First-principles data

Formula; Space group; Case; Functional; Result; measured
ordered HgTe0.5S0.5; Fmmm, no. 69; -; DFT (r2SCAN); "crystallographic density D_x 8.795 g/cc; average nearest-neighbor distance ⟨d_NN⟩ 2.769 Å; lattice parameter a 7.329 Å; unit cell dimension b 8.968 Å; lattice parameter c 12.89 Å; average Hg-site bond length (first coordination sphere) 3.245 Å"; -
LaZn3Si2; P6/mmm; -; DFT-PBEsol; "crystallographic density D_x 6.137 g/cc; average nearest-neighbor distance ⟨d_NN⟩ 2.659 Å; lattice parameter a 5.550 Å; lattice parameter c 3.968 Å; mean Zn-site bond distance (CN = 4) 2.550 Å"; -
Co4Fe2AlGe; P4/nmm; -; DFT-PBE; "crystallographic density D_x 7.933 g/cc; average nearest-neighbor distance ⟨d_NN⟩ 2.465 Å; lattice parameter a 4.047 Å; lattice parameter c 11.43 Å; mean Al-site bond distance (CN = 8) 2.480 Å"; -
C3GeTa4; P-43m, no. 215; -; DFT-PBEsol; "crystallographic density D_x 10.85 g/cc; average nearest-neighbor distance ⟨d_NN⟩ 2.144 Å; lattice parameter a 5.032 Å; mean Ta-site bond distance (CN = 4) 2.198 Å"; -
Al2BiLaO6; I-42m, no. 121; -; DFT-PBEsol; "crystallographic density D_x 7.700 g/cc; average nearest-neighbor distance ⟨d_NN⟩ 2.016 Å; lattice parameter a 5.312 Å; lattice parameter c 7.611 Å; mean Bi-site bond distance (CN = 4) 2.452 Å"; -
LuSc3O6; R3; -; DFT-PBE; "crystallographic density D_x 5.525 g/cc; average nearest-neighbor distance ⟨d_NN⟩ 2.080 Å; lattice parameter a 5.417 Å; lattice parameter c 14.40 Å; mean Lu-site bond distance (CN = 6) 2.219 Å"; -
Ce3O8Ti; C2/m, no. 12; -; DFT-PBEsol; "crystallographic density D_x 6.806 g/cc; average nearest-neighbor distance ⟨d_NN⟩ 2.180 Å; lattice parameter a 12.19 Å; unit cell dimension b 3.779 Å; lattice parameter c 6.397 Å; angle β between the conventional lattice vectors a and c 99.27 °"; -
4H-zinc sulfide; -; -; DFT-PBEsol; "crystallographic density D_x 4.204 g/cc; average nearest-neighbor distance ⟨d_NN⟩ 2.320 Å; lattice parameter a 3.787 Å; lattice parameter c 12.40 Å; shortest Zn–X distance (X any atom) 2.319 Å"; "a = 3.814, c = 12.46 Å (4H); ZnS (phase not stated): density 4.1 g/cm³"
AlO6Pb2Ta; P4/mmm, no. 123; -; DFT-PBEsol; "crystallographic density D_x 9.804 g/cc; average nearest-neighbor distance ⟨d_NN⟩ 2.083 Å; lattice parameter a 3.946 Å; lattice parameter c 7.815 Å; mean Pb-site bond distance (CN = 12) 2.788 Å"; -
ordered Cd0.25Zn0.75S; Pm, no. 6; -; DFT-PBEsol; "crystallographic density D_x 4.426 g/cc; average nearest-neighbor distance ⟨d_NN⟩ 2.339 Å; lattice parameter a 6.340 Å; unit cell dimension b 3.850 Å; lattice parameter c 6.715 Å; angle β between the conventional lattice vectors a and c 90.10 °"; -
germanium telluride; F-43m, no. 216; -; rev-vdW-DF2; "crystallographic density D_x 4.402 g/cc; average nearest-neighbor distance ⟨d_NN⟩ 2.906 Å; lattice parameter a 6.710 Å; shortest Ge–X distance (X any atom) 2.906 Å"; GeTe (R3m): density 6.14 g/cm³
B3N4Sc; Imm2, no. 44; -; PBE+D3(BJ); "crystallographic density D_x 2.663 g/cc; average nearest-neighbor distance ⟨d_NN⟩ 1.522 Å; lattice parameter a 2.659 Å; unit cell dimension b 12.34 Å; lattice parameter c 5.068 Å; mean Sc-site bond distance (CN = 3) 1.838 Å"; -
cubic BaF2; Fm-3m; +1.6% uniaxial strain along [111]; DFT-PBE; "crystallographic density D_x 4.766 g/cc; largest Ba–ligand distance in the first coordination shell 2.733 Å; average strain perpendicular to the loading direction -0.483 %"; unstrained BaF2 (Fm-3m): density 4.89 g/cm³ (printed as specific gravity)
C2SiTi; P3m1, no. 156; -; DFT-PBEsol; "crystallographic density D_x 3.586 g/cc; average nearest-neighbor distance ⟨d_NN⟩ 1.929 Å; lattice parameter a 3.191 Å; lattice parameter c 10.50 Å; mean Ti-site bond distance (CN = 4) 2.001 Å"; -
CuHgNa; P-6m2, no. 187; -; DFT-PBE; "crystallographic density D_x 7.367 g/cc; average nearest-neighbor distance ⟨d_NN⟩ 2.851 Å; lattice parameter a 4.643 Å; lattice parameter c 3.466 Å; mean Cu-site bond distance (CN = 3) 2.681 Å"; -
Ge3In2Li2O12Si; P1, no. 1; -; DFT-PBE; "crystallographic density D_x 4.565 g/cc; average nearest-neighbor distance ⟨d_NN⟩ 1.793 Å; lattice parameter a 5.579 Å; unit cell dimension b 6.844 Å; lattice parameter c 6.922 Å; mean In-site bond distance (CN = 6) 2.205 Å"; -